DFT results

intermetallic Th2Pt2In (space group Immm) by r²SCAN -> E_form -1.02 eV/atom
cesium calcium chloride Cs2CaCl4 (space group Cmcm) by r2SCAN+rVV10 -> E_form -2.57 eV/atom
GaSiS (space group R-3m) by r2SCAN+rVV10 -> E_form -0.49 eV/atom
intermetallic CsCaBi (space group P63/mmc) by r²SCAN -> E_form -0.70 eV/atom
greigite (Fe3S4) (space group Fd-3m) by r2SCAN+rVV10 -> E_form -0.55 eV/atom
manganese titanium nitride MnTiN2 (space group P63mc) by r²SCAN -> E_form -1.22 eV/atom
YAlO3 (space group Pnma) by GGA-PBE -> E_form -3.30 eV/atom [experiment: formation enthalpy = -1813.4 kJ/mol, or -3.7589 eV/atom (perovskite, 298 K)]
LiMn3O6 (space group P2/m) by r2SCAN+U -> E_form -1.94 eV/atom
SnMgAsP (space group I212121) by r²SCAN -> E_form -0.41 eV/atom
VCsP2S7 (space group C2) by r²SCAN -> E_form -0.79 eV/atom
vacancy-ordered double perovskite Cs2ZrBr6 (space group Fm-3m) by r²SCAN -> E_form -1.93 eV/atom [experiment: formation enthalpy = -1665 kJ/mol (298 K)]
Mn3Si2B3O12 (space group Ia-3d) by r2SCAN+U -> E_form -2.47 eV/atom